Q: What does DFT-PBEsol give for intermetallic BaCdAg2Zn [F222] (remark: doubtful: it relaxed to a cell whose proportions differ from the given one's by over 8%)?
A: The electronic DOS in a window of about ±0.2 eV centered on the Fermi energy is 0.472 states/eV per atom, the Voigt–Reuss–Hill shear modulus is 10.85 GPa, the E_VRH is 30.39 GPa, the stiffness matrix element C11 is 62.47 GPa, the stiffness matrix element C12 is 37.82 GPa and the stiffness matrix element C13 is 50.43 GPa.